Simulation summary

Q: What does ωB97M(2)//PBE0-D3(BJ) give for gaseous Fe(OAc)3?
A: The energy of the quartet relative to the sextet is 57.3 kJ/mol and the energy of the doublet relative to the sextet is 9.1 kJ/mol.